Calculated properties

Crystal  Symmetry  System  Functional  Remark  Result
Si3GeSn2  P3m1  Sb substituting for Sn (site 1 of 4), 1 in 12  optPBE-vdW  -  DOS within ~0.4 eV of E$_F$ 0.217 states/eV per atom
MgNi5  -  (010) film, about 11 Å thick, with Pd for the outermost Ni  GGA-PBEsol  -  average nearest-neighbor distance ⟨d$_{NN}$⟩ 2.477 Å; vertical height h between the lowest and highest atoms 9.396 Å; minimum distance d$_{min}$ from a substitution site to any atom in the rest of the slab 2.620 Å
Ta$_7$NbC$_4$  No. 156  Ge on the C site (Ge$_\text{C}$) (site 4 of 4), on 1 of 16 sublattice sites  GGA-PBEsol  doubtful  energy of substitution 4.98 eV
Hg$_3$Zn$_3$S$_4$Se$_2$  No. 8  neutral Zn self-interstitial (Zn$_\text{i}$), supercell size: 36 atoms, reference: pure elements  MACE-MPA-0 (machine-learned potential)  doubtful: a label or description may not fit the structure that was computed  E$_f$ 0.68 eV